Simulation summary

N interstitial at the metastable configuration of the coincidence-lattice interface between Al-terminated θ-CuAl2(001) and Ta-terminated WC-type TaN(0001), most stable interstitial site that displaces no host atom, one solute atom per 1.08 nm², matched at 3:15 surface cells, rotated by 15°, TaN strained by 0.1% and -3.7%
functional: r2SCAN
remark: not checked against measurements; an idealized interface, with no sites tried inside the TaN; the clean interface may be only metastable; it's nearly two separate defects in one place; may depend strongly on the coverage
energy change on segregation from an interstitial site in bulk CuAl2 (negative if energetically favourable): -0.41 eV